Computed values

DFT (PBEsol) predicts that the cinnabar-type HgSe (10-10) surface (P3<sub>1</sub>21) (t<sub>film</sub> = 9.8 Å) has an electron affinity of 4.63 eV.
DFT (PBEsol) gives the (11-20) surface of Hg4ZnSe5 (R3m) (4.3 Å film) an electron affinity of 4.13 eV.
DFT-LDA predicts that the (11-20) surface of LiAlPI (R3m) (4.2 Å film) (remark: doubtful: the cells may differ in a second way, such as a distortion that only some of them made, so their differences needn't come from the stated change) has an electron affinity of 3.07 eV.
HSE06@PBE gives a freestanding sheet of 1T-SnSe<sub>2</sub> (3-layer) an electron affinity of 5.10 eV. When SnSe2 (P-3m1) is measured, the electron affinity is 5.18 eV (n-type).
DFT (PBE) gives the (010) surface of BiSbSeTe2 (Cm) (8.5 Å film) an electron affinity of 4.08 eV.
DFT (PBEsol) predicts that the monoclinic HfO<sub>2</sub> (001) surface (P2<sub>1</sub>/c) (t<sub>film</sub> = 7.9 Å) has an electron affinity of 3.00 eV. Measurements on HfO2 (phase not stated) find an electron affinity of 2.7 eV.
RPBE predicts that the R-Nb<sub>2</sub>O<sub>5</sub> (100) surface (C2/m) (t<sub>film</sub> = 12.9 Å) has an electron affinity of 4.24 eV. When Nb2O5 (phase not stated) is measured, the electron affinity is 4.25 eV (from conduction band minimum versus vacuum).
DFT (PBE) predicts that a film with its surfaces parallel to the (11-20) planes of CsKBr<sub>2</sub> (~7 Å thick, outermost Cs replaced by Na) has an electron affinity of 2.24 eV.